First-principles data

## aqueous Ge(OH)F$_2$-SiH$_3$ + HF reaction (Ge–Si cleavage, SiGe cluster model), 3 additional explicit H₂O, etchant at 1 mol L⁻¹, associative reaction path
ωB97M-V/C-PCM//B3LYP-D4 results
remark: this method missed its lab check
Gibbs energy of the reactant complex relative to the separated reactants (25 °C): 26.6 kJ/mol
Gibbs energy of the intermediate relative to the separated reactants (adduct, 25 °C): 24.0 kJ/mol
Gibbs energy of the second transition state relative to the separated reactants (Ge-Si breaks and H transfer, 25 °C): 194.5 kJ/mol
Gibbs energy of the product complex relative to the separated reactants (25 °C): 14.6 kJ/mol

## bare AlN(10-10) surface, N atom (in C2H6N; bonded to 2 C, and to Al of the surface) of reacted HfCp(NMe2)3 (split into C9H17HfN2 (on Al and N) and C2H6N (on Al)), surface concentration Γ = 0.59 nm⁻²
PBEsol ΔSCF on r2SCAN+rVV10 geometries results
remark: its lab check passed, but had no case like this; other products may be lower
core-level N 1s binding energy (from the vacuum level of the adsorbate-free surface, calibrated to one measured line): 402.45 eV
core-level N 1s binding-energy shift (relative to the substrate's own line): 1.09 eV

## c-Si, Pt-Se pair ($\mathrm{Pt_{Si}}$–$\mathrm{Se_{Si}}$), most stable configuration of each charge state
DD-r2SCAN results
remark: the spin is unsure
lowest principal value of the elastic dipole (positive if it expands the crystal) (charge 0): -9.3 eV
middle principal value of the elastic dipole (positive if it expands the crystal) (charge 0): 5.8 eV
highest principal value of the elastic dipole (positive if it expands the crystal) (charge 0): 7.4 eV

## clean (-111)-oriented monoclinic ZrO$_2$ surface, N atom (bonded to 2 C and Zr, and to Zr of the surface; one of 3 alike) of intact adsorbed ZrCp(NMe2)3, surface concentration Γ = 0.75 nm⁻²
r2SCAN ΔSCF on r2SCAN+rVV10 geometries results
remark: its lab check passed, but had no case like this
core-level N 1s binding energy (from the vacuum level of the adsorbate-free surface, calibrated to one measured line): 403.27 eV

## Ge(110) with adsorbed H covering the rest of the surface, gain peak (mostly the Ge-H stretch of GeH bonded to three Ge) in the infrared difference spectrum (after less before, reacting groups only, field normal to the surface, 20 cm-1 line width) of the step B2H6(g) → BH3* + BH3(g) (at two bonded surface atoms (bare Ge and bare Ge)), in-plane cell area of 1.4 nm²
r2SCAN+rVV10 results
remark: the product may have lower forms
harmonic wavenumber: 2070 cm-1

## reaction Ru(chd)(CO)* → Ru(chd)* + CO* on Ru(10-11), chd: 1,3-cyclohexadiene
rev-vdW-DF2 results
remark: this method missed its lab check; an adsorbate's ring lies on the surface, and has nearly left its metal; the barrier may be far too high, as the path may not begin at the reactant's lowest pose
activation barrier from the adsorbed reactant: 0.57 eV

## ligand-exchange intermediate for BBr$_3$(g) + BCl$_3$(g) → BBr$_2$Cl(g) + BBrCl$_2$(g), singlet state, old and new bonds both present
ωB97X-D3(BJ) results
B-Br distance (bond that the reaction forms): 2.13 Å
B-Br Mayer bond order (bond that the reaction forms): 0.81

## SiMe2(NMe2)2 adsorbed on fluorinated rutile SnO2(110), with 4.7 terminal F and 4.7 bridging F per nm², 0.78 intact molecules per nm²
RPBE-D3//r2SCAN+rVV10 results
remark: not checked against measurements; the gap nearly closes, so it's sensitive to the cell and method; depends on the slab's thickness
adsorption energy (negative if bound): -1.81 eV

## atomic H adsorbed on Al-terminated γ-TiAl(110) precovered with 4.4 N(CH3)2 per nm², in-plane cell area 1.37 nm²
optB88-vdW//rev-vdW-DF2 results
remark: the same calculation in rev-vdW-DF2 missed its lab check on clean surfaces
formation energy (against H2(g)): -0.80 eV
change in adsorption energy from the clean surface (positive if weaker): -0.25 eV

## gas-phase reaction MoCp2 + Si(OOH)(OSiH3)3 → MoH(OOSi(OSiH3)3)Cp2, second reactant: a molecular model of a hydroperoxide; surface modeled: silica
transition-state theory with Eckart tunneling on PBE0-D3(BJ)//ωB97X-D3(BJ) results
remark: not checked against measurements; needs a change of spin, so may be far slower; another path, which needs no crossing of spins, may set the rate
log10 of the rate constant in cm³ molecule⁻¹ s⁻¹ (100 °C, singlet path, high-pressure limit): -19.6
log10 of the rate constant in cm³ molecule⁻¹ s⁻¹ (200 °C, singlet path, high-pressure limit): -19.2
log10 of the rate constant in cm³ molecule⁻¹ s⁻¹ (300 °C, singlet path, high-pressure limit): -18.9
log10 of the rate constant in cm³ molecule⁻¹ s⁻¹ (400 °C, singlet path, high-pressure limit): -18.7

## neutral Si–O bond hydrolysis in Si(OSiH$_3$)F$_2$–OSiH$_3$ (SiO$_2$ cluster model) in water, without additional explicit water molecules, etchant 1 mol L⁻¹, direct path (no adduct)
LC-ωPBE-D3(BJ)/SMD//B3LYP-D4 results
remark: this method missed its lab check; the change with temperature is unreliable
log10 of the Eyring rate per bond in s⁻¹ (80 °C, in pure water): -6.5
log10 of the Eyring rate per bond in s⁻¹ (160 °C, in pure water): -3.9

## non-crystalline In–Ga–Zn oxide with [In]:[Ga]:[Zn] = 2:1:2, Ga atom (neighbours O at 1.84, 1.97, 1.99 and 2.19 Å; H at 1.56 Å; nearest metal Ga at 3.07 Å; 1.56 Å from the defect) at an O vacancy with one H 2.9 Å away (charge -1; as H on metal; the missing O was bonded to 2 Ga and 1 Zn; the metals nearest to the vacant site are In at 2.1 Å, In at 2.1 Å, Zn at 2.2 Å, Zn at 3.3 Å and Ga at 3.4 Å)
r2SCAN ΔSCF results
remark: not checked against measurements; a learned potential made the glass; it may ionize in a larger cell; metals trap two of the electrons, and in HSE06 such forms are almost never as stable as charge +1; includes a lasting rearrangement of the glass; without the cell's charged background, about 0.2 eV higher per unit of positive charge
core-level Ga 2p binding-energy shift (relative to its element's mean in the defect-free film): 0.02 eV

## amorphous In-Ga-Zn oxide (In:Ga:Zn = 1:3:6), O atom (bonded to 4 Zn; 2.66 Å from the defect) at interstitial H (charge -1; as H on metal; nearest metals Zn at 1.7 Å, Ga at 1.7 Å, Zn at 2.5 Å, Zn at 2.9 Å and Zn at 3.1 Å)
HSE06 on r2SCAN geometries results
remark: such values missed their lab check; a learned potential made the glass; usually not the lowest form at this charge; the sign means little, as η is near 1
quadrupole coupling C_Q of ¹⁷O: 2.86 MHz

## the reaction Ir(CH2CHCH2)* → Ir(CH2CHCH)* + H* on Si-terminated IrSi(011) (axes b < a < c) precovered with 15.3 Si per nm², 1.57 nm² cell
harmonic transition-state theory on rev-vdW-DF2 results
remark: this method missed its lab check on clean surfaces' barriers; the surface itself rearranges; the layer is metastable
log10 of the backward rate constant in s⁻¹ (300 °C, per site at unit coverages): -5.0

## HF$_2$⁻-induced Ge–Ge cleavage of Ge(OH)$_3$-GeH$_3$ in water (cluster model for Ge), 3 additional explicit H₂O, etchant at 1 mol L⁻¹, associative reaction path
ωB97M-V/C-PCM//B3LYP-D4 results
remark: this method missed its lab check; the change with temperature is unreliable; ωB97M-V's barriers for Ge and SiGe are far above those from measured etch rates
log10 of the Eyring rate per bond in s⁻¹ (80 °C, 1 mol/L of etchant): -7.0

## alpha-quartz SiO2 (space group P3221), C on O's site next to Ge on Si's site, in its lowest form at each charge
DFT-HSE06 results
remark: the supercell may bias an open shell's anisotropy; not checked against measurements
change in formation energy at a hydrostatic volume change of -1.5% (charge 0): 44 meV
change in formation energy at a hydrostatic volume change of +1.5% (charge 0): -41 meV
change in formation energy at -2% biaxial strain in the (001) plane (charge 0): 110 meV
change in formation energy at +2% biaxial strain in the (001) plane (charge 0): -99 meV
change in formation energy at -1% strain under uniaxial stress along [100] in the most favourable orientation (charge 0): 6 meV
change in formation energy at +1% strain under uniaxial stress along [100] in the most favourable orientation (charge 0): -58 meV